Calculated properties

| Crystal | Space group | Method | E_f [eV/atom] | measured |
|---|---|---|---|---|
| pyrite FeS₂ | - | r2SCAN+rVV10 | -0.6 | formation enthalpy -178.2 kJ/mol, or -0.6156 eV/atom (pyrite, 298 K) |
| Bi2 In2 Sc5 | Cmce | r2SCAN+rVV10 | -0.7 | - |
| As1 Hf1 Se1 | Immm | DFT-HSE06 | -1.2 | - |
| Ti2MnFe3 | P63/mmc | DFT-r2SCAN | -0.2 | - |